Calculated properties

When SnPbSi2O8 (space group No. 10) is calculated with DFT-PBEsol, the K0 is 221 GPa.